DFT results

crystal; symmetry; system; functional; cleaving energy [J/m^2]
ZnSnS2; R3m; nanosheet, layer count 1; rev-vdW-DF2; 0.28
ordered GaTe0.5Se0.5; R3m; nanosheet, layer count 1; rVV10; 0.33
MoSeTe; P6_3mc; nanosheet, layer count 1; DFT (LDA); 0.26
WSSe; R3m; sheet, 1 layer; PET-OMAD-S+D3(BJ) (machine-learned potential); 0.94
Sb2S3 (antimony trisulfide); R-3m; nanosheet, 3L; PBE+D3(BJ); 0.36
BiSbTe3; R3m; nanosheet, 2L; PBE+D3(BJ); 0.48
1T-titanium diselenide; -; nanosheet, 3L; DFT (LDA); 0.32
ordered SnTe0.25S0.75Se; P3m1; nanosheet, layer count 1; r2SCAN+D3(BJ); 0.28
α-molybdenum trioxide; Pnma; nanosheet, 2L; r2SCAN+rVV10; 0.42
ZrSnS4; P2/m; sheet, 1 layer; PBE+D3(BJ); 0.35
ordered GaSe0.5S0.5; P3m1; nanosheet, layer count 1; DFT (LDA); 0.16
InTe; P-6m2; sheet, 1 layer; SevenNet-0+D3(BJ) (machine-learned potential); 0.33